Simulation summary

HSE06 run on Cu2CdGeS3Se [Cm], (010) surface, 3.9 Å film finished: electron affinity (EA) = 3.6 eV